formula; symmetry; method; remark; mixing enthalpy with respect to P-4m2 Na2MgZnAs2 and P-4m2 Na2MgZnSb2 [meV per atom]
As1 Mg1 Na2 Sb1 Zn1; Pmm2; AM05; doubtful: the cell and its end members may not have kept one structure; 11.52